Formula  Space group  Theory  Result
monoclinic InFeY4  C2/c, #15  r²SCAN  ⟨V_Bader⟩(Y) 22.5 Å^3; ⟨V_Bader⟩(Fe) 30.0 Å^3; ⟨V_Bader⟩(In) 46.7 Å^3
tetragonal Co5Mg2GeB2  P4/mbm, #127  r²SCAN  ⟨V_Bader⟩(Mg) 4.9 Å^3; ⟨V_Bader⟩(Co) 12.9 Å^3; ⟨V_Bader⟩(Ge) 14.1 Å^3; ⟨V_Bader⟩(B) 8.4 Å^3
tetragonal Ag2Nb3  I4/mmm, #139  r²SCAN  ⟨V_Bader⟩(Nb) 17.0 Å^3; ⟨V_Bader⟩(Ag) 18.7 Å^3
tetragonal PtV2TiN  P4/mmm, #123  r²SCAN  ⟨V_Bader⟩(Ti) 9.0 Å^3; ⟨V_Bader⟩(V) 9.9 Å^3; ⟨V_Bader⟩(Pt) 24.9 Å^3; ⟨V_Bader⟩(N) 9.9 Å^3
Hf3Pd3Al2  P63/mcm  r²SCAN  ⟨V_Bader⟩(Hf) 15.8 Å^3; ⟨V_Bader⟩(Pd) 24.1 Å^3; ⟨V_Bader⟩(Al) 9.8 Å^3
orthorhombic Sn2NbTi3  Cmmm, #65  r²SCAN  ⟨V_Bader⟩(Ti) 12.7 Å^3; ⟨V_Bader⟩(Nb) 20.7 Å^3; ⟨V_Bader⟩(Sn) 25.8 Å^3
tetragonal SnSr5Ge2  I4/mcm, #140  r²SCAN  ⟨V_Bader⟩(Sr) 23.7 Å^3; ⟨V_Bader⟩(Sn) 71.6 Å^3; ⟨V_Bader⟩(Ge) 42.8 Å^3
monoclinic AgRhSr2  P2_1/m, #11  r²SCAN  ⟨V_Bader⟩(Sr) 21.6 Å^3; ⟨V_Bader⟩(Rh) 35.9 Å^3; ⟨V_Bader⟩(Ag) 33.1 Å^3
tetragonal ZnCuMg5  P4/mmm, #123  r²SCAN  ⟨V_Bader⟩(Mg) 8.5 Å^3; ⟨V_Bader⟩(Cu) 51.0 Å^3; ⟨V_Bader⟩(Zn) 44.1 Å^3
tetragonal CuTl2Br4  P4/mmm, #123  r²SCAN+U+rVV10  ⟨V_Bader⟩(Tl) 30.7 Å^3; ⟨V_Bader⟩(Cu) 16.8 Å^3; ⟨V_Bader⟩(Br) 35.2 Å^3
tetragonal Al7Ca6O16F  I-42d, #122  r²SCAN  ⟨V_Bader⟩(Ca) 12.8 Å^3; ⟨V_Bader⟩(Al) 3.5 Å^3; ⟨V_Bader⟩(O) 18.3 Å^3; ⟨V_Bader⟩(F) 18.2 Å^3
monoclinic C16H15N3O2  Cc, #9  r²SCAN+rVV10  ⟨V_Bader⟩(C) 9.8 Å^3; ⟨V_Bader⟩(H) 5.8 Å^3; ⟨V_Bader⟩(O) 13.7 Å^3; ⟨V_Bader⟩(N) 12.8 Å^3
Ge13Si16P3  P1  r²SCAN  ⟨V_Bader⟩(Ge) 22.2 Å^3; ⟨V_Bader⟩(Si) 18.8 Å^3; ⟨V_Bader⟩(P) 25.4 Å^3
tetragonal Al16Ni3Y4  P4/mmm, #123  r²SCAN  ⟨V_Bader⟩(Y) 15.5 Å^3; ⟨V_Bader⟩(Ni) 27.2 Å^3; ⟨V_Bader⟩(Al) 16.1 Å^3
monoclinic Sn2CoLa8  C2/m, #12  r²SCAN  ⟨V_Bader⟩(La) 29.2 Å^3; ⟨V_Bader⟩(Co) 25.4 Å^3; ⟨V_Bader⟩(Sn) 41.0 Å^3
monoclinic AmPtBa2O6  C2/m, #12  r²SCAN  ⟨V_Bader⟩(Ba) 22.5 Å^3; ⟨V_Bader⟩(Pt) 12.2 Å^3; ⟨V_Bader⟩(Am) 14.8 Å^3; ⟨V_Bader⟩(O) 12.7 Å^3
orthorhombic Al2GaZn5  Immm, #71  r²SCAN  ⟨V_Bader⟩(Zn) 16.1 Å^3; ⟨V_Bader⟩(Ga) 19.9 Å^3; ⟨V_Bader⟩(Al) 13.1 Å^3
SrCr2SnO6  R3  r²SCAN+U  ⟨V_Bader⟩(Sr) 14.9 Å^3; ⟨V_Bader⟩(Cr) 7.9 Å^3; ⟨V_Bader⟩(Sn) 11.0 Å^3; ⟨V_Bader⟩(O) 12.2 Å^3
KWCl6  C2/c  r²SCAN+U+rVV10  ⟨V_Bader⟩(K) 22.1 Å^3; ⟨V_Bader⟩(W) 11.6 Å^3; ⟨V_Bader⟩(Cl) 28.4 Å^3
rhombohedral Ti3RhS6  R-3, #148  r²SCAN  ⟨V_Bader⟩(Rh) 14.3 Å^3; ⟨V_Bader⟩(Ti) 8.9 Å^3; ⟨V_Bader⟩(S) 21.9 Å^3
triclinic C14H8Cl4N2OS  P-1, #2  r²SCAN+rVV10  ⟨V_Bader⟩(C) 9.5 Å^3; ⟨V_Bader⟩(H) 5.5 Å^3; ⟨V_Bader⟩(O) 18.1 Å^3; ⟨V_Bader⟩(N) 13.3 Å^3; ⟨V_Bader⟩(S) 30.1 Å^3; ⟨V_Bader⟩(Cl) 29.2 Å^3
hexagonal RhY2Si3  P6/mmm, #191  r²SCAN  ⟨V_Bader⟩(Y) 15.2 Å^3; ⟨V_Bader⟩(Rh) 24.0 Å^3; ⟨V_Bader⟩(Si) 20.2 Å^3
trigonal InZn2As2  P-3m1, #164  r²SCAN  ⟨V_Bader⟩(Zn) 15.1 Å^3; ⟨V_Bader⟩(In) 21.4 Å^3; ⟨V_Bader⟩(As) 26.1 Å^3
Nb4Rh5Bi5  I-4  r²SCAN  ⟨V_Bader⟩(Nb) 16.0 Å^3; ⟨V_Bader⟩(Rh) 21.4 Å^3; ⟨V_Bader⟩(Bi) 27.0 Å^3
ScNiZn2  F-43m  r²SCAN  ⟨V_Bader⟩(Sc) 10.4 Å^3; ⟨V_Bader⟩(Ni) 16.7 Å^3; ⟨V_Bader⟩(Zn) 15.4 Å^3
ν-DyBO3  P-1  r²SCAN  ⟨V_Bader⟩(Dy) 13.0 Å^3; ⟨V_Bader⟩(B) 1.5 Å^3; ⟨V_Bader⟩(O) 13.6 Å^3
tetragonal Pt3CoCa2Ge4  P-4m2, #115  r²SCAN  ⟨V_Bader⟩(Ca) 13.4 Å^3; ⟨V_Bader⟩(Co) 14.9 Å^3; ⟨V_Bader⟩(Pt) 24.6 Å^3; ⟨V_Bader⟩(Ge) 16.7 Å^3
orthorhombic tellurium trioxide  Pna2_1, #33  r²SCAN  ⟨V_Bader⟩(Te) 8.6 Å^3; ⟨V_Bader⟩(O) 13.2 Å^3
triclinic C18H20N4NiO6  P-1, #2  r²SCAN+rVV10  ⟨V_Bader⟩(N) 13.0 Å^3; ⟨V_Bader⟩(H) 5.1 Å^3; ⟨V_Bader⟩(Ni) 8.8 Å^3; ⟨V_Bader⟩(C) 9.5 Å^3; ⟨V_Bader⟩(O) 15.4 Å^3
tetragonal AgRh2Zr2  P4/mbm, #127  r²SCAN  ⟨V_Bader⟩(Zr) 13.7 Å^3; ⟨V_Bader⟩(Rh) 21.2 Å^3; ⟨V_Bader⟩(Ag) 20.9 Å^3
orthorhombic Zn3CuLa3  Imm2, #44  r²SCAN  ⟨V_Bader⟩(La) 26.3 Å^3; ⟨V_Bader⟩(Cu) 20.7 Å^3; ⟨V_Bader⟩(Zn) 24.1 Å^3
triclinic CrBi14O24  P1, #1  r²SCAN  ⟨V_Bader⟩(Bi) 20.4 Å^3; ⟨V_Bader⟩(Cr) 7.3 Å^3; ⟨V_Bader⟩(O) 15.1 Å^3